| Formula | Space group | Functional | Remark | Calculated electronic band gap [eV] | lab value |
|---|---|---|---|---|---|
| triclinic Sn23Ga2Sr7O32 | #1 | DFT-HSE06 | - | 1.75 | - |
| trigonal La2CBr2 | #164 | DFT-HSE06 | - | 1.05 | - |
| orthorhombic Mn3B | #63 | DFT-r2SCAN | - | 0.00 | - |
| WO3 | P-3 | DFT-HSE06 | - | 3.44 | WO3 (P21/c): band gap 2.7 eV |
| cubic Ni3Pr3Sb4 | #220 | DFT-HSE06 | 4f levels left out | 0.00 | - |
| trigonal Cs3KTe2O6 | #164 | DFT-HSE06 | - | 4.64 | - |
| tetragonal Al3VZr2 | #123 | DFT-r2SCAN | - | 0.00 | - |
| SbSiN | Pca21 | DFT-HSE06 | - | 0.40 | - |